First-principles data

Within DFT (r2SCAN), tetragonal Hg3CdSe4 (I-42m) is found to have a mean atomic volume of 29.4 Å³ per atom. Within rVV10, AlGaTe2 (Cm) is found to have a lowest zone-center optical phonon frequency (negative if imaginary) of 40.28 cm^-1. Within AM05, LiYS2 (I41/amd) (remark: doubtful: it includes the strain energy of another functional's geometry) is found to have a ΔEf of -1.82 eV/atom. MoW3O12 (P1) was studied in HISS (remark: doubtful), where its directional harmonic mean hole mass ⟨1/mh*⟩⁻¹ equals 1.474 m_e. Within DFT (r2SCAN), Ga2AsSb (P-4m2) (+0.75% biaxial strain in the (001) plane) is found to have a mean atomic volume of 25.9 Å³ per atom. half-Heusler titanium cobalt antimonide (+1.6% biaxial strain in the (001) plane) was studied in DFT (r2SCAN), where its mean atomic volume equals 17.1 Å³ per atom. Within evGW@r2SCAN, tetragonal Ga2ScYO4Se2 (I4mm) is found to have a calculated VBM–CBM gap of 3.15 eV. Within AM05, CaZnAl4 (F-43m) is found to have a calculated VBM–CBM gap of 0.00 eV.